Calculated properties

Task: estimate the a mean-field microkinetic model on r²SCAN+rVV10//rev-vdW-DF2 (worse than guessing on published processes) result for thermal ALD of MoSi2 on Si-terminated tetragonal MoSi2(112) from MoBr4, then Si3H8 (doses: 10 Pa for 2 s then 100 Pa for 10 s, with 5 s purges) (remark: this model missed its lab check; growth from the precursor alone may be false; some by-products' volatility is assumed; saturation is unsure, as dense layers rebuild the surface; self-limited growth; the amount may depend on the film's assumed reach; the outcome rests on a by-product's vapour pressure, which is very unsure).
Answer: net Mo deposition per ALD cycle at 400 °C 7.5 atoms/nm² and net Si deposition per ALD cycle at 400 °C 15 atoms/nm²

Task: estimate the PBEsol result for interstitial B at the metastable form of the coincidence interface of Al-terminated θ-CuAl2(001) with N-terminated WC-type TaN(0001) (one solute atom per 1.08 nm², matched at 3:15 surface cells, rotated by 15°, TaN strained by 0.1% and -3.7%) (remark: the same calculation in r2SCAN missed its lab check; an idealized interface, with no sites tried inside the TaN; the clean interface may be only metastable; a lower structure may exist; the fracture surfaces are metastable; the conductor would break within itself first).
Answer: free-surface minus interface segregation energy per solute atom (Rice-Wang, negative = embrittling), with the solute on the CuAl2 fracture surface -0.21 eV

Q: What does ωB97M-V//ωB97X-D3(BJ) give for the gas-phase reaction HF + cyclo[OSiH2OSiH2] → HOSiH2OSiH2F (second reactant: a molecular model of a siloxane ring of two Si; surface modeled: silica) (remark: not checked against measurements)?
A: The enthalpic barrier at 298 K from infinitely separated reactants along the singlet reaction path is 23.7 kJ mol⁻¹.

Task: estimate the PBEsol on r²SCAN+rVV10 geometries result for MgO in the rock-salt structure with Be occupying 1 of the 16 Mg sites in the cell ((111) film at +1% biaxial strain, space group Cm, pseudocubic axes a ≤ b ≤ c) (remark: not checked against measurements).
Answer: average a-axis dynamical effective charge of magnesium 1.97 e, average Born effective charge of Mg along the b axis 1.97 e, site-averaged BEC of Mg along c 1.97 e, average a-axis dynamical effective charge of beryllium 2.00 e, average Born effective charge of Be along the b axis 2.01 e and site-averaged BEC of Be along c 2.01 e

Q: What does r²SCAN+rVV10 give for the reaction Ti-O + H2O → Ti-OH + H-O of one molecule with one Ti-O bond in non-crystalline SrTiO3 (at one 1.8 Å bond picked for a low transition state, with the attacked Ti bonded to 5 O, and the leaving O to 1 Ti and 3 Sr at angles of 100°, 100° and 106° to the bond, at the transition state) (remark: a learned potential made the glass; other bonds change too; the attacked bond doesn't fully break; a higher saddle may lie on the way)?
A: The Ti(attacked)–O(leaving) distance is 2.03 Å, the Ti(attacked)–O(molecule) distance is 2.33 Å, the O(molecule)–H(transferred) distance is 1.81 Å and the distance between the leaving O and the transferred H is 0.98 Å.

Q: What does HSE06 give for Si-site Ag in β-silicon nitride (net spin 1 μB at charge -2 and 0 μB at charge -3)?
A: The (-2/-3) CTL above the VBM is 3.21 eV and the (-2/-3) CTL below the CBM is 2.56 eV.

Q: What does PBEsol on rescaled r²SCAN geometries give for H trapped at a vacancy of O in RuO2 (space group P42/mnm) (remark: not checked against measurements; run without spin, though r2SCAN would give the crystal moments)?
A: The base-10 logarithm of the number of vacancies per host atom needed to bind half of the hydrogen atoms at 100 °C is -18.0, the base-10 logarithm of the number of vacancies per host atom needed to bind half of the hydrogen atoms at 400 °C is -10.0 and the base-10 logarithm of the number of vacancies per host atom needed to bind half of the hydrogen atoms at 800 °C is -6.3.

Q: What does rev-vdW-DF2 give for the reaction Ni(dmap)2(g) + 2/3 Si3H8(g) → NiSi2(s) + CH3N(CH3)CH2C(CH3)O(g) + CH3CHCH2(g) + CH3NCH2(g) + 8/3 H2(g) + H2O(g) (dmap: 1-dimethylamino-2-propoxide) (remark: this method missed its lab check, putting depositions too far uphill)?
A: The reaction energy without zero-point or thermal corrections is 0.00 eV, the ΔG_rxn (200 °C, each gas at 1 bar) is -4.13 eV, the ΔG_rxn (300 °C, each gas at 1 bar) is -4.90 eV and the ΔG_rxn (400 °C, each gas at 1 bar) is -5.67 eV.